Calculated properties

Task: estimate the HSE06 on r2SCAN geometries result for an O atom (bonded to 3 In; to 4 In without the defect; 3.65 Å from the defect) at an O vacancy (charge 0; the missing O was bonded to 4 In; nearest metals In at 2.0 Å, In at 2.1 Å, In at 2.3 Å, In at 2.8 Å and In at 3.4 Å) in amorphous In2O3 (remark: such values missed their lab check; a learned potential made the glass; the structure isn't a minimum in HSE06; it may ionize in a larger cell).
Answer: ¹⁷O QCC (C_Q) 5.65 MHz

Q: What does LAK + defect scattering theory give for a pair made of a Sc vacancy and an interstitial O atom (V_Sc–Oᵢ) in scandium trialuminide (Pm-3m) (remark: not checked against measurements)?
A: The residual resistivity per atomic percent in the dilute limit is 26.0 μΩ cm per at.%.

Task: estimate the ωB97M-V//ωB97X-D3(BJ) result for the gas-phase reaction MoOCl4 + SiH3OSiOSiH3 → MoO(SiCl(OSiH3)2)Cl3 (second reactant: a molecular model of a twofold Si, which is a silylene; surface modeled: silica).
Answer: ratio of the Eckart tunneling-corrected to the uncorrected rate constant for the highest TS at 100 °C 1, ratio of the Eckart tunneling-corrected to the uncorrected rate constant for the highest TS at 200 °C 1, ratio of the Eckart tunneling-corrected to the uncorrected rate constant for the highest TS at 300 °C 1 and ratio of the Eckart tunneling-corrected to the uncorrected rate constant for the highest TS at 400 °C 1

Task: estimate the r2SCAN+rVV10 result for the reaction Y-O + H2 → Y-H + H-O of one molecule with one Y-O bond in glassy Y₂O₃ (local geometry of one bond selected for a low transition state: length 2.32 Å, Y–O–Y angles involving it 96° and 131°, 6 O nearest neighbours at the attacked Y, 3 Y at the leaving O) (remark: barely checked against measurements; a learned potential made the glass; other bonds change too; probably about 0.2 eV too low, to judge by coupled cluster on molecules; the search is unsure in glasses with a metal; includes the molecule's move from another atom, where it may react more easily).
Answer: E_a (from the molecule's lowest state next to the bond) 0.09 eV

Task: estimate the binary-encounter-Bethe (BEB) theory on G0W0 levels//ωB97X-D3(BJ) result for gaseous TaCl5(C2H4) (name: pentachloro(ethylene)tantalum) (remark: not checked against measurements).
Answer: σ_ion (total, electron impact, 12 eV) 0.471 Å², σ_ion (total, electron impact, 15 eV) 3.76 Å², σ_ion (total, electron impact, 20 eV) 10.5 Å², σ_ion (total, electron impact, 30 eV) 19.3 Å², σ_ion (total, electron impact, 50 eV) 26.0 Å² and σ_ion (total, electron impact, 70 eV) 27.1 Å²

Q: What does r²SCAN give for an O atom (bonded to 1 In and 2 Ga; 3.10 Å from the defect) (the higher in coupling of 2 such) at an O vacancy (charge 0; the missing O was bonded to 2 In and 1 Ga; nearest metals Ga at 1.4 Å, In at 2.1 Å, In at 2.5 Å, Ga at 2.9 Å and Ga at 3.3 Å) in amorphous InGaO_x (In/Ga = 1/2) (remark: such values missed their lab check; a learned potential made the glass)?
A: The ¹⁷O QCC (C_Q) is 4.26 MHz and the EFG asymmetry parameter η is 0.72.

Q: What does HSE06 + one-dimensional multiphonon theory give for vanadium on the Ti site in rutile (titanium dioxide) (net magnetization 1 μB (q = 0), 2 μB (q = -1)) (remark: depends on the cell's size; such values missed their lab check badly, and real capture can be far faster)?
A: The direct MPE electron capture cross section at 300 K (initial charge 0) is 1.2e-15 cm², the direct MPE electron capture cross section at 150 K (initial charge 0) is 1.9e-15 cm², the direct MPE electron capture cross section at 450 K (initial charge 0) is 8.4e-16 cm², the C_n (300 K, direct multiphonon capture, defect charge q = 0 before capture) is 1.4e-08 cm³/s and the E_σ for electron capture near 300 K, initial charge state q = 0 is -0.02 eV.

Task: estimate the r²SCAN result for a free-standing 1.19 nm thick (111) film of Au (Fm-3m) (5 atomic layers, with 6.8 Cl atoms/nm² adsorbed in an ordered layer on the top face) (remark: not checked against measurements; the adsorbed atoms are so close that they probably repel and overlap).
Answer: energy of adsorption per chlorine atom from 1/2 Cl₂, negative when bound, neglecting zero-point vibrations -0.65 eV

Q: What does DD-PBE0 on HSE06 geometries give for a pair made of an interstitial Cu atom and Sn on the Hf site (Cuᵢ–Sn_Hf) in m-hafnium oxide (charge 0, spin 1/2, about C1 symmetry, nucleus: O with 2 Hf at 2.02 to 2.10 Å and 1 Sn at 2.15 Å, 2.15 Å from the atom with the most spin) (remark: this charge is never the stable one)?
A: The a_iso(¹⁷O) is -83.9 MHz, the ¹⁷O anisotropic hfi parameter (A∥ − a)/2 is -12.3 MHz, the quadrupolar coupling constant χ of oxygen-17 is 1.83 MHz and the local spin population from Voronoi analysis is 0.079 electrons.

Task: estimate the r2SCAN+rVV10 result for the etch step CCl4(g) → CCl3 (near the surface, with no covalent bond to it) + Cl (on 1 Al), with the surface's Al-O formed, where the CCl3 is held as a cation (CCl4 breaking its C-Cl bond) on bare surface of noncrystalline Al₂O₃ (computational cell spanning 1.11 nm² in the surface plane) (remark: one patch of a glass that a learned potential made).
Answer: E_HOMO (slab, before reaction, vs. vacuum) -7.20 eV, lowest unoccupied level of the slab relative to the vacuum level before reaction -2.90 eV and change in the slab's outward dipole per simulation cell on going from the unreacted surface to the saddle point 0.63 e Å

Q: What does ωB97M-V//ωB97X-D3(BJ) give for the gas-phase formation of VO(NH₂NH)Cl₂ and HCl from VOCl₃ and N₂H₄ by protonolysis (remark: this method missed its lab check on activation energies)?
A: The Δ‡H at 298 K (singlet PES, referenced to separated reactants) is -17.9 kJ mol⁻¹.

Task: estimate the ωB97M(2) with measured sublimation enthalpies and rev-vdW-DF2's formation energy of the solid result for the reaction Co(iPr-dad)2(g) + Si2H6(g) → CoSi2(s) + 2 iPr-dad(g) + 3 H2(g) (iPr-dad: 1,4-diisopropyl-1,4-diazabutadiene) (remark: the same calculation in ωB97M-V missed its lab check).
Answer: reaction enthalpy at 298 K -1.34 eV